Crystal  Symmetry  Theory  Result
hexagonal Y7Ir3  P6_3mc, #186  r²SCAN  unscreened plasma energy of free electrons 1.12 eV; lowest plasmon 12.55 eV; plasmonic quality −ε1/ε2 at 633 nm 0.15; sunlight absorbed by an opaque piece 44 %; daylight through a 10 nm film 31 %; width of hyperbolic range 0.00 eV
monoclinic Hf3Mn8Al  Cm, #8  r²SCAN  field gradient Vzz (Al) -0.68 ×10²¹ V/m²; field gradient's asymmetry (Al) 0.85; quadrupole coupling size (Al) 2.42 MHz; highest NQR line (Al) 0.656 MHz
orthorhombic Ti2Rh5Ga  Pbam, #55  r²SCAN  unscreened plasma energy of free electrons 2.90 eV; least unscreened plasma energy over polarisations 2.34 eV; lowest plasmon 22.20 eV; sunlight absorbed by an opaque piece 41 %; daylight through a 10 nm film 10 %; width of hyperbolic range 0.00 eV
triclinic Tl2CuCo3F12  P1, #1  r2SCAN+U  formation energy -2.12 eV/atom